## Chevrel-phase Mo<sub>3</sub>Se<sub>4</sub>
r2SCAN meta-GGA results
density: 6.46 g/cm³
energy above competing phases: 38 meV/atom
cohesive energy: 4.46 eV/atom
states at Fermi level: 0.51 per eV per atom
measured: density = 6.81 g/cm³ (rhombohedral Chevrel phase)

## Mg3CdSe4 (C2/m)
r²SCAN+rVV10 results
density: 4.97 g/cm³
cohesive energy: 3.46 eV/atom